Calculated properties

At the RPBE level, Si at the Ir/β-Si₃N₄ coincidence phase boundary, (111) plane of Ir against (0001) plane of β-Si₃N₄ (A = 1.60 nm² per solute, coincidence lattice of 25:3 surface meshes, azimuthal rotation 30°, Si₃N₄ strained by 3.2% and 3.2%) (remark: the same calculation in r2SCAN missed its lab check; an idealized interface, with no sites tried inside the Si3N4; includes a transfer of charge that parted faces wouldn't have) shows a Rice-Wang change in the work of separation per solute atom (negative if embrittling) (solute on the Si3N4 fracture surface) of 1.54 eV.
According to LAK + Boltzmann transport with a constant mean free path, Ti₃AlC₂ MAX phase (r2SCAN-relaxed structure) (remark: not checked against measurements) has a transverse orbital magnetoresistance Δρ/ρ (averaged over three axes, with field times mean free path at 100 T nm) of 2.9 %, a transverse orbital magnetoresistance Δρ/ρ (averaged over three axes, with field times mean free path at 1000 T nm) of 60 %, a longitudinal orbital magnetoresistance Δρ/ρ (averaged over three axes, with field times mean free path at 100 T nm) of 1.1 % and a longitudinal orbital magnetoresistance Δρ/ρ (averaged over three axes, with field times mean free path at 1000 T nm) of 14 %.
At the transition-state theory on optB88-vdW//r²SCAN+rVV10 level, the reaction HfCpCl3 → Hf(C5H5)Cl2* + Cl* (HfCpCl3 = trichloro(cyclopentadienyl)hafnium) at a full inhibitor layer of acetic acid (bound by AcOH → C2H3O2* + ½ H2; 7.6 per nm²) on clean (0001) facet of Ru (cell footprint 1.57 nm², gas pressure set to 10 Pa) (remark: not checked against measurements; from a constrained structure, not a true saddle; the final products' energy is unknown; the inhibitors move aside, over an unknown barrier; with estimated vibrations) shows a log10 of the net rate per site in s⁻¹, ignoring competing reactions (150 °C) of -60.6, a log10 of the net rate per site in s⁻¹, ignoring competing reactions (250 °C) of -49.5 and a log10 of the net rate per site in s⁻¹, ignoring competing reactions (350 °C) of -41.8.
At the PBEsol ΔSCF on r²SCAN+rVV10 geometries level, a C atom (bonded to 3 H and Al; one of 2 alike) of gaseous hydridodimethylaluminium (AlHMe2) (molecule in isolation) (remark: its lab check passed, but lacked some of these elements) shows a core-level C 1s binding energy (from the vacuum level, calibrated to one measured line) of 289.75 eV and a core-level C 1s binding-energy shift (relative to C bonded to 4 H in gaseous CH4) of -1.09 eV.
At the r²SCAN-D4//PBE0-D3(BJ) level, the gas-phase reaction CoEt(CO)4 → Co(CO)4 + Et shows a bond dissociation enthalpy at 298 K of 154.2 kJ/mol.
According to r²SCAN+rVV10, tetrakis(tert-butoxo)hafnium adsorbed on a full inhibitor layer of bis(dimethylamino)dimethylsilane (bound by SiMe2(NMe2)2 → SiC4H12N* + C2H6N*; 1.3 per nm²), less one molecule per cell, on clean (110) facet of W (surface cell area 1.48 nm²) (remark: crowded by its periodic images) has a shortest distance from the molecule's C to the surface's W of 2.62 Å, a shortest distance from the molecule's Hf to the surface's W of 3.29 Å, a shortest distance from the molecule's O to the surface's W of 2.03 Å, a height of the precursor's Hf above the undisturbed layer's top heavy atom of -0.4 Å and a net Bader charge of the adsorbed molecule of -0.29 e.
According to LAK on r²SCAN geometries, an In atom (with a share of the trapped electrons; neighbours O at 2.15, 2.18, 2.19 and 2.28 Å; nearest metal In at 2.81 Å; 3.21 Å from the defect) at interstitial H (charge -1; as a hydroxyl; nearest metals Ga at 2.3 Å, In at 2.4 Å, In at 2.6 Å, Zn at 2.7 Å and In at 2.7 Å) in amorphous multicomponent oxide with In, Ga and Zn cations in a mole ratio of 4:1:1 (remark: such values missed their lab check, which had only other elements; a learned potential made the glass; metals trap two of the electrons, and in HSE06 such forms are almost never as stable as charge +1) has a quadrupole coupling C_Q of ¹¹⁵In of -248 MHz and a field-gradient asymmetry η of 0.57.
At the HSE06 level, the complex formed by Sn at a substitutional site and N in an interstitial position in diamond cubic Si (most stable geometry for each charge state) shows a change in formation energy at a hydrostatic volume change of -1.5% (charge +1, Fermi level at the valence band top) of 159 meV, a change in formation energy at a hydrostatic volume change of +1.5% (charge +1, Fermi level at the valence band top) of -155 meV, a change in formation energy at -2% biaxial strain in the (001) plane in the most favourable orientation (charge +1, Fermi level at the valence band top) of 1 meV, a change in formation energy at +2% biaxial strain in the (001) plane in the most favourable orientation (charge +1, Fermi level at the valence band top) of -269 meV, a change in formation energy at -1% strain under uniaxial stress along [110] in the most favourable orientation (charge +1, Fermi level at the valence band top) of -29 meV and a change in formation energy at +1% strain under uniaxial stress along [110] in the most favourable orientation (charge +1, Fermi level at the valence band top) of -93 meV.
According to r²SCAN+rVV10, the reaction SiMe3(NHSiMe3) → SiMe3* + NHSiMe3* (SiMe3(NHSiMe3) = hexamethyldisilazane) on amorphous HfO2 with 6.7 OH per nm² (1.19 nm² cell) (remark: a product has no bond to the surface, and might desorb; one patch of a glass that a learned potential made) has a length of the new Si-O bond in the product of 1.67 Å and a length of the new N-Hf bond in the product of 2.08 Å.
According to HSE06, tetragonal (P42/nmc) ZrO2 with Be on 3.12% of the cation sites and compensating vacancies on 1.56% of the O sites (stress-free, one quasi-random Zr31BeO63 cell) (remark: the same calculation in r2SCAN+rVV10 missed its lab check; the tetragonal cell is distorted, and is tetragonal only on average; the cell is held, and may deform if free) has a mean static permittivity (at fixed strain) of 33.8, a lowest principal static permittivity (at fixed strain) of 21.8, a middle principal static permittivity (at fixed strain) of 36.4 and a highest principal static permittivity (at fixed strain) of 43.3.
At the RPBE ΔSCF on r²SCAN+rVV10 geometries level, a C atom (bonded to H and 2 C, and to 3 Mo of the surface; one of 2 alike) of intact adsorbed RuCp2 on uncovered (110) face of molybdenum (at a coverage of 0.89/nm²) (remark: not checked against measurements; partly dissociated, with a bond stretched by over 18%) shows a core-level C 1s binding-energy shift (relative to C bonded to H, 2 C and Ru in gaseous RuCp2, after adding the adsorbate-free surface's work function) of -0.94 eV.
At the HSE06 on r²SCAN geometries level, an O atom (bonded to 3 In and 1 Ga at 1.91 to 2.58 Å) in In-Ga-O in the amorphous phase (In:Ga at. ratio 3:1) (quenched structure 2, no defects) (remark: such values missed their lab check; a learned potential made the glass) shows a quadrupole coupling C_Q of ¹⁷O of -2.47 MHz.
According to ωB97X-D3(BJ), the vapor-phase ligand metathesis of WO₂Cl₂ with BH₃ giving WH(O)₂Cl and BH₂Cl has a reaction entropy at 298 K and 1 bar of 23.2 J/(mol K) and a zero-point contribution to the reaction enthalpy of 2.2 kJ/mol.
At the HSE06 + one-dimensional multiphonon theory level, interstitial B in zinc-blende SiGe (F-43m) (an ordered alloy, net spin 1 μB at charge 0 and 0 μB at charge -1, in a metastable form at charge 0) (remark: one charge is never the lowest (negative U); the carrier changes its orbital on the way; from an extrapolated curve; such values missed their lab check badly, and real capture can be far faster) shows a direct multiphonon capture cross-section at 300 K (electron capture at charge 0) of 2.9e-15 cm², a direct multiphonon capture cross-section at 150 K (electron capture at charge 0) of 6.4e-16 cm², a direct multiphonon capture cross-section at 450 K (electron capture at charge 0) of 4.4e-15 cm², a direct multiphonon capture coefficient at 300 K (electron capture at charge 0) of 5.8e-08 cm³/s and an activation energy of the capture cross-section near 300 K (electron capture at charge 0) of 0.04 eV.
According to r2SCAN, H interstitial in amorphous In-Ga-Zn-O (In:Ga:Zn = 3:2:1) (structure 6, 174 atoms per cell, EF = EC, μ = ½E(H₂)) (remark: a learned potential made the glass; not checked against measurements) has a formation energy at the most stable site (charge +1) of -1.27 eV and a formation energy at the most stable site (charge -1, counting only the hydride at -1) of 0.92 eV.
At the HSE06 level, an O atom (bonded to 3 Al at 1.79 to 1.87 Å; 4.4 Å into the amorphous Al2O3 from the interface) in a stack of a-Al₂O₃ on bixbyite-type In₂O₃(001) (remark: one small model of the interface) shows an intrinsic-atomic-orbital (IAO) charge of O (ground state) of -0.87 e.
According to HSE06, BaIrIn₄ (Pmma) (r²SCAN geometry, b < c < a setting) has a ballistic conductance per area (across the (111) plane) of 0.298 ×10¹⁵ S/m².
At the transition-state theory on HSE06-D3(BJ)//r²SCAN+rVV10 level, the reaction O-H* + MoCl5 → O-MoCl4* + HCl at a full inhibitor layer of iodoethane (bound by EtI + H* → C2H5* + HI; 4.5 per nm²), less one molecule per cell, on amorphous Al₂O₃ surface with an OH density of 7.2 nm⁻² (cell footprint 1.11 nm², gas pressure set to 10 Pa) (remark: not checked against measurements; one patch of a glass that a learned potential made; the slab has a lower form; with estimated vibrations) shows a log10 of the net rate per site in s⁻¹, ignoring competing reactions (250 °C) of 0.8, a log10 of the net rate per site in s⁻¹, ignoring competing reactions (400 °C) of 0.3 and a log10 of the net rate per site in s⁻¹, ignoring competing reactions (550 °C) of 0.1.
At the r²SCAN-D4//ωB97X-D3(BJ) level, gaseous OsCl4 (name: osmium tetrachloride) (remark: not checked against measurements) shows an anion vertical detachment energy of 4.06 eV.
At the transition-state theory on HSE06-D3(BJ)//r²SCAN+rVV10 level, H2O adsorbed on a full inhibitor layer of butanethiol (bound by BuSH + OH* → C4H9S* + H2O; 4.1 per nm²) on model native oxide of W: a-WO₃, 4.1 OH nm⁻² (surface cell area 1.46 nm²) (remark: r2SCAN+rVV10 missed its lab check on layers' densities and losses; one patch of a glass that a learned potential made) shows a Arrhenius activation energy of molecular desorption (250 °C) of 0.30 eV, a log10 of the rate constant of molecular desorption in s⁻¹ (150 °C) of 11.2, a log10 of the rate constant of molecular desorption in s⁻¹ (250 °C) of 11.9, a log10 of the rate constant of molecular desorption in s⁻¹ (350 °C) of 12.4 and a log10 of the rate constant of molecular desorption in s⁻¹ (450 °C) of 12.7.
At the r²SCAN (VASP) level, Nb substituting for Al at the (111) coherent twin boundary in Al (Fm3̄m) (remark: this method missed its lab check; the reference site may not be converged; no larger than its uncertainty) shows a change in the fault energy per 1% of sites (estimated for a dilute random solution) of 6.7 mJ/m².
According to r²SCAN with spin–orbit coupling + Boltzmann transport with a constant mean free path, jacutingaite (HgPt₂Se₃) (r2SCAN-relaxed structure) (remark: not checked against measurements) has a transverse orbital magnetoresistance Δρ/ρ (averaged over three axes, with field times mean free path at 100 T nm) of 9.6 %, a transverse orbital magnetoresistance Δρ/ρ (averaged over three axes, with field times mean free path at 1000 T nm) of 290 %, a longitudinal orbital magnetoresistance Δρ/ρ (averaged over three axes, with field times mean free path at 100 T nm) of 3.3 % and a longitudinal orbital magnetoresistance Δρ/ρ (averaged over three axes, with field times mean free path at 1000 T nm) of 34 %.
At the ωB97M(2)//PBE0-D3(BJ) level, the gas-phase reaction NbF5 + SiH4 → NbHF4 + SiH3F (remark: not checked against measurements) shows an activation enthalpy at 298 K (one step, from separated reactants) of 76.5 kJ/mol.
According to r2SCAN, Si interstitial migration in Ti (P6₃/mmc) (remark: not checked against measurements) has a solution energy at the highest saddle (against bulk Si) of 1.08 eV.
According to a collision-limit estimate on ωB97M-V//PBE0-D3(BJ), the gas-phase reaction AuMe3(PMe3) → AuMe2(PMe3) + Me (remark: not checked against measurements) has a log10 of an upper bound on the high-pressure rate constant in s⁻¹ (200 °C) of -7.4, a log10 of an upper bound on the high-pressure rate constant in s⁻¹ (300 °C) of -2.8 and a log10 of an upper bound on the high-pressure rate constant in s⁻¹ (400 °C) of 0.5.
According to HSE06, hexagonal wurtzite Al₀.₆₇Sc₀.₃₃N with 4.17% anion-site As doping (zero external stress, random alloy modelled by one Al₃₂Sc₁₆N₄₆As₂ SQS, no domain walls) (remark: the same calculation in r2SCAN+rVV10 missed its lab check) has a piezoelectric constant d33 of 13.1 pm/V, a piezoelectric constant d31 of -4.8 pm/V, a piezoelectric constant d15 of -2.7 pm/V and a piezoelectric constant d33,f of a clamped film (along c) of 8.40 pm/V.
According to rev-vdW-DF2//r²SCAN+rVV10, the reaction Hf(NMe2)4 → Hf(NMe2)3* + NMe2* (Hf(NMe2)4 = tetrakis(dimethylamido)hafnium) at a full inhibitor layer of ethanol (bound by EtOH → C2H5O* + ½ H2; 4.7 per nm²) on clean (111) facet of Cu (surface cell area 1.48 nm²) (remark: not checked against measurements; a product has no bond to the surface, and might desorb; includes a rearrangement of the surface; the inhibitors move aside, over an unknown barrier) has a reaction energy (from the separated reactants to the adsorbed products) of -0.79 eV.
At the ωB97M-V//PBE0-D3(BJ) level, the gas-phase reaction LaCl2I → LaCl2 + I (remark: not checked against measurements) shows a bond dissociation enthalpy at 298 K of 374.5 kJ/mol, a Gibbs energy of reaction at 298 K and 1 bar of 339 kJ/mol, a Gibbs energy of reaction at 500 K and 1 bar of 314 kJ/mol and a Gibbs energy of reaction at 700 K and 1 bar of 288 kJ/mol.
According to RPBE-D3//r²SCAN+rVV10, TiCl₄ bound to hydroxylated bixbyite-phase In₂O₃(111), areal density of bridging OH 3.4/nm² (associative (non-dissociative) adsorption at 0.56 nm⁻²) (remark: not checked against measurements; a bond of the surface opens) has an adsorption energy (negative if bound) of -1.98 eV.
According to PBE0-D3(BJ), gaseous AsH2(OMe) has a dipole moment of 1.31 D, a HOMO energy of -7.90 eV, a calculated HOMO-LUMO gap of 7.27 eV, a zero-point energy of 151.1 kJ/mol, a standard entropy at 298 K of 296 J/(mol K) and a harmonic wavenumber of the strongest infrared band of 2116 cm-1.
According to RPBE + defect scattering theory, a Ni-on-Al antisite defect in Ni₂Al₃ (P3̄m1) (2d Wyckoff site of Al) (remark: not checked against measurements) has a residual resistivity in the dilute limit (averaged over directions) of 19.2 μΩ cm per at.%.
At the scalar-relativistic ωB97M-V level, an isolated pair of neutral Cu and Y atoms (lowest electronic state found, head-on collision, by centre-of-mass energy) (remark: not checked against measurements) shows a distance of closest approach (at 1000 eV) of 0.602 Å and a distance of closest approach (at 3000 eV) of 0.420 Å.